Computed values

Compound; Symmetry; Functional; E_form [eV/atom]
BeCdHgS3; #156; MACE-MPA-0 (machine-learned potential); -0.48